First-principles data

Compound & Symmetry & Functional & Volume [Å³/atom] \\
\hline
cubic ordered AgBr$_{0.25}$Cl$_{0.75}$ & #221 & DFT-HSE06 & 23 \\